Calculated properties

| Formula | Symmetry | System | Method | Result |
|---|---|---|---|---|
| Sr2IrGa | R3m | - | r2SCAN+rVV10 | zz component of the Ga electric-field-gradient tensor in its principal axis system 11.7 ×10²¹ V/m²; η of the EFG at Ga 0.00; magnitude of the Ga quadrupole coupling constant 48.2 MHz; Ga NQR frequency ν_NQR (highest line) 24.1 MHz |
| LuFe2B2 | I4/mmm | - | r²SCAN | interband contribution to ε2 at 0.5 eV 32; interband contribution to ε2 at 0.75 eV 36; interband contribution to ε2 at 1 eV 32; interband contribution to ε2 at 1.25 eV 27; interband contribution to ε2 at 1.5 eV 25; interband contribution to ε2 at 2 eV 23 |
| C14H14CdN2O5 | P-1 | - | r2SCAN+rVV10 | effective mass of electrons 6.90 mₑ |
| Sc4Ru3Cu | P4/mmm | - | r²SCAN | DOS at the Fermi level 0.47 per eV per atom |
| YPTeSe3 | P-1 | - | r2SCAN+rVV10 | zz component of the Y electric-field-gradient tensor in its principal axis system -4.16 ×10²¹ V/m²; η of the EFG at Y 0.76; zz component of the P electric-field-gradient tensor in its principal axis system -1.30 ×10²¹ V/m²; η of the EFG at P 0.28; zz component of the Te electric-field-gradient tensor in its principal axis system 69.7 ×10²¹ V/m²; η of the EFG at Te 0.07 |
| ZrNiIrIn | F-43m | - | r²SCAN | opaque-surface solar absorptance α_sol 48 %; light transmittance τv of a 10 nm layer 30 %; average imaginary part of the interband relative permittivity (800–2500 nm) 50 |
| LiPaN2 | I41/amd | - | r²SCAN | electron eff. mass (ab plane) 3.4 mₑ; electron effective mass me* along the c direction 14 mₑ |
| Yb2Pd2Cd | P4/mbm | - | r²SCAN | shear modulus G 28.6 GPa; Young's modulus 75.8 GPa; Poisson coefficient 0.33; calculated density 10.3 g/cm^3; incompressibility K 73.2 GPa; universal anisotropy 0.61 |
| YIrPtGe2 | P4/nmm | - | r²SCAN | interband contribution to ε2 at 0.5 eV 33; interband contribution to ε2 at 0.75 eV 34; interband contribution to ε2 at 1 eV 29; interband contribution to ε2 at 1.25 eV 23; interband contribution to ε2 at 1.5 eV 20; interband contribution to ε2 at 2 eV 16 |
| Ca2Pd7In12 | P-6 | - | r²SCAN | mean Bader basin volume V_Bader of Ca 15.7 Å³; mean Bader basin volume V_Bader of Pd 22.9 Å³; mean Bader basin volume V_Bader of In 21.1 Å³ |
| Rh3Zn2Sn | P4/mmm | - | r²SCAN | bulk modulus B 188 GPa |
| La2AgAu3Ge4 | P-4m2 | - | r²SCAN | DOS at the Fermi level (SOC included) 0.29 per eV per atom |
| ZrMnCoP2 | I-4m2 | - | r²SCAN | average net Bader charge per Zr atom 1.71 e; average net Bader charge per Mn atom 0.24 e; average net Bader charge per Co atom -0.13 e; average net Bader charge per P atom -0.91 e |
| copper strontium tin selenide | I222 | - | r2SCAN+rVV10 | closest Cu–Se contact distance 2.31 Å; closest Sn–Se contact distance 2.55 Å; closest Sr–Se contact distance 3.28 Å |
| SrPdGa2Ge | Imm2 | - | r²SCAN | unscreened free-carrier plasma energy ħω_p 4.79 eV; minimum unscreened ħω_p over polarizations 4.63 eV; lowest plasmon energy 13.56 eV; opaque-surface solar absorptance α_sol 45 %; light transmittance τv of a 10 nm layer 22 %; spectral width of the indefinite-permittivity range 0.00 eV |
| HgCdTe2 | Cm | - | HSE06 | calculated band gap 0.72 eV |
| La2RuAuIn | P21/m | - | r²SCAN | unscreened free-carrier plasma energy ħω_p 2.68 eV; minimum unscreened ħω_p over polarizations 2.56 eV; lowest plasmon energy 11.42 eV; Q_LSP (−ε′/ε″) at 633 nm 0.05; opaque-surface solar absorptance α_sol 42 %; light transmittance τv of a 10 nm layer 22 % |
| Y3Pt2Sn4 | C2/m | - | r²SCAN | number of 5p electrons per tin atom in filled states 2.9; occupied Sn 5p band center relative to the Fermi level -3.01 eV |
| CaRh5Sb2 | Immm | 121Sb nuclear gamma resonance (NGR) spectrum | r²SCAN | δIS (Sb, rel. to InSb) 2.33 mm/s; signed quadrupole coupling constant (QCC) of Sb -5.49 mm/s; zz component of the Sb electric-field-gradient tensor in its principal axis system 12.5 ×10²¹ V/m²; η of the EFG at Sb 0.65 |
| AuSnGeTe3 | P21/m | - | HSE06 | calculated band gap with SOC 0.00 eV |
| InHF | C2/m | - | r2SCAN+rVV10 | magnitude of the H quadrupole coupling constant 0.214 MHz; H NQR frequency ν_NQR (highest line) 0.160 MHz; zz component of the F electric-field-gradient tensor in its principal axis system -4.27 ×10²¹ V/m²; η of the EFG at F 0.68 |
| Y3MnIn3Ge2 | P-62m | - | r²SCAN | zz component of the In electric-field-gradient tensor in its principal axis system -11.5 ×10²¹ V/m²; η of the EFG at In 0.24; magnitude of the In quadrupole coupling constant 214 MHz; In NQR frequency ν_NQR (highest line) 35.5 MHz; zz component of the Ge electric-field-gradient tensor in its principal axis system -9.73 ×10²¹ V/m²; η of the EFG at Ge 0.00 |
| ilmenite-type potassium metaantimonate | - | - | r²SCAN | stiffness coefficient c15 9.5 GPa |
| BaAu3As | I4mm | - | r²SCAN | number of 4p electrons per arsenic atom in filled states 4.0; occupied As 4p band center relative to the Fermi level -3.80 eV |